| crystal | symmetry | method | layer thickness between outermost nuclei [Å] | layer spacing in the crystal [Å] | shortest contact between layers [Å] |
|---|---|---|---|---|---|
| Nb2NiSe6 | C2/m | r2SCAN+rVV10 | 3.78 | 6.24 | 3.52 |